DFT results

Q: What does PBEsol give for CoPdSi2 (Pmc21)?
A: The lowest q = 0 optical phonon frequency ν_opt (minus sign if imaginary) is 129.1 1/cm, the λ is 0.410 and the electronic MFP λe (T = 300 K) is 4.906 nm.

Task: estimate the AM05 result for rutile TiO2 (P42/mnm).
Answer: lowest q = 0 optical phonon frequency ν_opt (minus sign if imaginary) -34.73 1/cm

Task: estimate the r2SCAN result for Ta5Mo (P-3m1).
Answer: lowest q = 0 optical phonon frequency ν_opt (minus sign if imaginary) 106.0 1/cm

Task: estimate the r2SCAN result for VRuCoSi3 (R3m) (at 12 GPa).
Answer: lowest q = 0 optical phonon frequency ν_opt (minus sign if imaginary) 167.1 1/cm

Q: What does HSE06 give for ordered Sr0.5Ca0.5Cu (Fm-3m)?
A: The lowest q = 0 optical phonon frequency ν_opt (minus sign if imaginary) is 58.67 1/cm.

Q: What does PBEsol give for P2O3 (Fdd2)?
A: The lowest q = 0 optical phonon frequency ν_opt (minus sign if imaginary) is 50.98 1/cm, the ⟨ε∞⟩ is 2.825 and the long-wavelength refractive index n∞ averaged over polarisation directions is 1.681.

Q: What does PBEsol give for Ba2CaSnSe3S (Pm)?
A: The lowest q = 0 optical phonon frequency ν_opt (minus sign if imaginary) is 45.48 1/cm.

Task: estimate the r2SCAN result for MnBeZn2O4 (I-42m) (on the lattice of MgBeZn2O4).
Answer: lowest q = 0 optical phonon frequency ν_opt (minus sign if imaginary) 135.5 1/cm

Q: What does r2SCAN give for In2PSb (R3m)?
A: The lowest q = 0 optical phonon frequency ν_opt (minus sign if imaginary) is 29.94 1/cm.

Task: estimate the HSE06 result for Ta2WSiC4 (P3m1) (+1.6% biaxial strain in the (0001) plane).
Answer: lowest q = 0 optical phonon frequency ν_opt (minus sign if imaginary) 55.06 1/cm

Task: estimate the LDA result for Sr3BiO (Pm-3m).
Answer: lowest q = 0 optical phonon frequency ν_opt (minus sign if imaginary) 82.41 1/cm

Task: estimate the PBEsol result for ordered AlAs0.25Sb0.75 (P3m1).
Answer: lowest q = 0 optical phonon frequency ν_opt (minus sign if imaginary) 40.38 1/cm